Calculated properties

compound & symmetry & functional & result \\
\hline
CoLaH4 & Cmcm & HSE06 & calculated Eg^dir 1.67 eV \\
Ga4MnLa & Pmma & r²SCAN & magnitude of the Mn quadrupole coupling constant 14.3 MHz; highest zero-field quadrupole resonance frequency of the Mn nuclei 3.80 MHz \\
VRh4Zn2Sn & P4/mmm & r²SCAN & V spin moment magnitude (with SOC) 1.31 μB \\
HfRb2Br2Cl4 & I4/mmm & r2SCAN+rVV10 & energy separation ΔE to the next valence band 0.00 eV \\
AgRuBaP & P4/nmm & r²SCAN & CIELAB lightness 71; CIE a* 2; b* (CIELAB color) 9; metric chroma C*ab 9 \\
K3Y2PuSe6 & C2/m & r2SCAN+rVV10 shifted to the HSE06 gap & static refractive index n(0) 2.15; high-frequency relative permittivity 4.60; real refractive index (589 nm) 2.23; birefringence in the long-wavelength limit 0.128; birefringence Δn at 589 nm 0.162; photon energy at which the direct absorption coefficient reaches 1 μm⁻¹ 3.02 eV \\
YHoCBr2 & P3m1 & r2SCAN+rVV10 shifted to the HSE06 gap & refractive index at 589 nm (E ⊥ c) 2.52; refractive index along the c axis at 589 nm 2.63 \\
In5IrBa & P4/mmm & r²SCAN & main component Vzz of the EFG tensor at Ba 2.32 ×10²¹ V/m²; Ba-site field-gradient asymmetry parameter 0.00; magnitude of the Ba quadrupole coupling constant 13.2 MHz; highest zero-field quadrupole resonance frequency of the Ba nuclei 6.62 MHz \\
V2MnCs2O6Cl2 & Cmm2 & r2SCAN+U & number of electrons in occupied 5p states per Cs atom 6.0; normalized first moment of the occupied Cs 5p projected density of states about the VBM -6.72 eV; number of electrons in occupied 3d states per Mn atom 5.1; normalized first moment of the occupied Mn 3d projected density of states about the VBM -2.41 eV; number of electrons in occupied 3d states per V atom 2.9; normalized first moment of the occupied V 3d projected density of states about the VBM -4.14 eV \\
Ti4PtIn & C2/m & r²SCAN & distance between the nearest titanium and platinum atoms 2.73 Å; distance between the nearest titanium and indium atoms 2.86 Å \\
Au5Ag5Pd2 & C2/m & r²SCAN & intraband plasma frequency 6.05 eV; RMS Fermi velocity 9.49 ×10⁵ m/s; electrical resistivity times electron MFP 13.8 ×10⁻¹⁶ Ω m²; minimum plasma frequency 5.67 eV; largest principal value of ωp 6.61 eV; figure of merit ρλ along the optimal transport axis 12.4 ×10⁻¹⁶ Ω m² \\
Y6SbAs2Se3 & C2/m & r2SCAN+rVV10 & interband imaginary permittivity ε″ at 3 eV 7.2; interband imaginary permittivity ε″ at 5 eV 8.1 \\
Ir5RuSc6 & Cmmm & r²SCAN & D(EF) 0.22 per eV per atom \\
NiZr6Sb2 & P-62m & r²SCAN & abs. cross section per particle volume (small sphere in water, 400–700 nm) 15 μm²/μm³; abs. cross section per particle volume (small sphere in water, 700–1350 nm) 4.8 μm²/μm³ \\
CaB2TeO6 & R-3 & r²SCAN & DOS effective mass md* of the conduction band 2.5 m_0; NC (300 K) 1e+20 cm^-3; gap to the next-higher conduction band 0.72 eV; mh 3.9 m_0; hole DOS effective mass 13 m_0; valence-band effective DOS at 300 K 1.2e+21 cm^-3 \\
Ba3Cu3Sc3InO12 & I222 & r²SCAN & a-axis electron effective mass 2.1 m_0; electron effective mass me* along the b direction 5.9 m_0; electron effective mass along c 6.0 m_0 \\